DFT results

benzotriazole adsorbed on Si(100)-(2×1), with one OH and one H on each dimer, and every OH on the same side of the row, coverage 0.85 per nm², intact by HSE06-D3//r2SCAN+rVV10 (remark: not checked against measurements) -> adsorption energy (negative if bound) -0.95 eV
AlCl3 on 4H-SiC(0001) terminated by one H atom per surface Si atom, coverage 1.02 per nm², intact by rev-vdW-DF2//r2SCAN+rVV10 (remark: not checked against measurements; counts from the monomer, though the vapour can be largely dimers) -> adsorption energy (negative if bound) -0.43 eV